DFT results

Q: What does r²SCAN+rVV10 give for CrCe2Tl3Se6 (C2/m, no. 12)?
A: The ρ × λ (worst axis) is 634 ×10⁻¹⁶ Ω m² and the spin polarisation of the current is 100 %.